DFT results

Task: estimate the r2SCAN result for Zn<sub>2</sub>AgSr<sub>6</sub> (#12).
Answer: average QTAIM charge of Sr 0.94 e, average QTAIM charge of Ag -2.02 e and average QTAIM charge of Zn -1.81 e

Task: estimate the r²SCAN+rVV10 result for LuCmSe<sub>3</sub> (#63).
Answer: average QTAIM charge of Lu 1.91 e, mean net Bader charge per curium atom 1.79 e and average QTAIM charge of Se -1.23 e

Task: estimate the r²SCAN+rVV10 result for TaRbCs<sub>2</sub>Te<sub>4</sub> (#121).
Answer: average QTAIM charge of Cs 0.77 e, average QTAIM charge of Rb 0.80 e, average QTAIM charge of Ta 1.48 e and average QTAIM charge of Te -0.96 e

Task: estimate the r2SCAN result for PtLaAs (#109).
Answer: average QTAIM charge of La 1.68 e, average QTAIM charge of Pt -1.06 e and average QTAIM charge of As -0.62 e